Calculated properties

reaction Cu(CF3C(O)CC(CF3)O)(cod)* → Cu(cod)* + CF3C(O)CC(CF3)O* on Al/Cu-terminated η2-CuAl(001) (axes b < c < a), cod: 1,5-cyclooctadiene; r2SCAN+rVV10//rev-vdW-DF2 (remark: the same calculation in rev-vdW-DF2 missed its lab check); Ea from the adsorbed reactant: 0.19 eV
reaction Ti(CH3NCH2)(N(CH3)2)Cl2* → Ti(N(CH3)2)Cl2* + CH3NCH2* on Si-terminated C49-TiSi2(021) (axes a < c < b); RPBE//rev-vdW-DF2; Ea from the adsorbed reactant: 0.47 eV
surface reaction NH3* → NH2* + H* over Ru(10-15) at a chd coverage of 1.2 per nm², 1.69 nm² cell, chd: 1,3-cyclohexadiene; r2SCAN+rVV10//rev-vdW-DF2 (remark: the same calculation in rev-vdW-DF2 missed its lab check on clean surfaces' barriers); Ea from the adsorbed reactant: 0.92 eV; reverse activation energy relative to the separately adsorbed products: 1.69 eV
N,N'-dimethylacetamidinate detachment from adsorbed Al(Me-amd)(C2H5) on aluminum-terminated NiAl(100), leaving Al(C2H5)* and Me-amd*, Me-amd: N,N'-dimethylacetamidinate; RPBE//rev-vdW-DF2; Ea from the adsorbed reactant: 0.51 eV
the reaction Al(CH3CH(CH2)CH3)3* → Al(CH3CH(CH2)CH3)2* + CH3CH(CH2)CH3* on Al-terminated RuAl(100) precovered with 1.9 (EtCp) per nm², 1.61 nm² cell; RPBE//rev-vdW-DF2 (remark: the layer rearranges into a lower form than its reference; counts from the reactant's rearranged layer; the top may be too high, as its layer is in a higher form than the reactant's; the search may have missed a lower arrangement of the layer; the reactant is unbound in this method, so this means little); Ea from the adsorbed reactant: 1.62 eV
loss of one F atom from adsorbed BF2 to the Rh(100) surface, leaving BF* and F*; rev-vdW-DF2 (remark: this method missed its lab check); Ea from the adsorbed reactant: 0.74 eV
reaction Ir(C2H4)2(acac)* → Ir(C2H4)(acac)* + C2H4* on Ir(111) precovered with 5.6 CO per nm², 1.61 nm² cell, acac: acetylacetonate; rev-vdW-DF2 (remark: this method missed its lab check on clean surfaces' barriers); Ea from the adsorbed reactant: 0.66 eV; transition-state energy referenced to the vapour-phase reactant: -0.96 eV
loss of one O atom from adsorbed MoO2Cl2 to the Mo(321) surface, leaving MoOCl2* and O*, at a CO precoverage of 7.2 per nm², slab area 1.11 × 10⁻¹⁴ cm² per cell; rev-vdW-DF2 (remark: this method missed its lab check on clean surfaces' barriers; the layer rearranges into a higher form than its reference, and a lower one may exist; it may split as it lands); Ea from the adsorbed reactant: 0.47 eV
reaction Al(acac)* → Al* + acac* on Al/Cu-terminated θ-CuAl2(101), acac: acetylacetonate; optB88-vdW//rev-vdW-DF2 (remark: the same calculation in rev-vdW-DF2 missed its lab check; DFT didn't follow the whole path); Ea from the adsorbed reactant: 0.71 eV
the reaction Ni(CH2CHCH2)(Cp)* → Ni(Cp)* + CH2CHCH2* on Ni-terminated δ-Ni2Si(100) (axes b < a < c) precovered with 5.7 CH3 per nm², 1.05 nm² cell; RPBE//rev-vdW-DF2 (remark: the layer rearranges into a higher form than its reference, and a lower one may exist; the reactant is unbound in this method, so this means little); Ea from the adsorbed reactant: 2.08 eV
reaction Ti(N(CH3)2)2Cl2* → Ti(N(CH3)2)2Cl* + Cl* on Al-terminated γ-TiAl(110) precovered with 6.6 H per nm², slab area 1.37 × 10⁻¹⁴ cm² per cell; r2SCAN+rVV10//rev-vdW-DF2 (remark: the same calculation in rev-vdW-DF2 missed its lab check on clean surfaces' barriers; the energy of spin polarization is rev-vdW-DF2's; the layer rearranges into a lower form than its reference; counts from the reactant's rearranged layer; the slab's lower magnetic state isn't used); Ea from the adsorbed reactant: 0.66 eV
the reaction MoOI2* → MoOI* + I* on Mo/Si-terminated tetragonal MoSi2(110); optB88-vdW//rev-vdW-DF2 (remark: the same calculation in rev-vdW-DF2 missed its lab check; the saddle has no imaginary mode on a rigid slab); Ea from the adsorbed reactant: 0.46 eV
the reaction Si3H8* → SiH3SiH2SiH2* + H* on Si-terminated CoSi2(111) precovered with 6.3 CH2CHCH2 per nm², 1.12 nm² cell; optB88-vdW//rev-vdW-DF2 (remark: the same calculation in rev-vdW-DF2 missed its lab check on clean surfaces' barriers; the surface itself rearranges; the barrier may be too high, as the path starts above the reactants' lowest state; the layer rearranges into a higher form than its reference, and a lower one may exist; the search may have missed a lower arrangement of the layer; a lower path may have been missed; only an estimate, as no saddle converged); Ea from the adsorbed reactant: 1.41 eV
reaction IrCl(CO)3* → Ir(CO)3* + Cl* on Si-terminated IrSi(011) (axes b < a < c) precovered with 7.6 Cl per nm², slab area 1.57 × 10⁻¹⁴ cm² per cell; r2SCAN+rVV10//rev-vdW-DF2 (remark: the same calculation in rev-vdW-DF2 missed its lab check on clean surfaces' barriers; a bond is so stretched that an adsorbate may be little more than its pieces; the layer rearranges into a higher form than its reference, and a lower one may exist; an adsorbed state may be short-lived; it may split as it lands; the barrier may be far too high, as the path may not begin at the reactant's lowest pose); Ea from the adsorbed reactant: 0.86 eV